When C on P's site next to O on P's site in zinc-blende InP in F-43m (charge 0, Cs symmetry) is calculated with HSE06 at r2SCAN's lattice (remark: the structure may be metastable in r2SCAN), the average C–In bond length (3 bonds of the defect C, 64-site supercell, single k-point) is 2.211 Å and the average O–In bond length (3 bonds of the defect O, 64-site supercell, single k-point) is 2.207 Å.